Computed values

We ran PBEsol on BaPbLaPO6 (F-43m) (remark: doubtful: the cell and its end members may not have kept one structure) and found that its ΔE_mix vs. Fm-3m Ba2LaPO6 and Fm-3m Pb2LaPO6 is -2.007 meV/atom.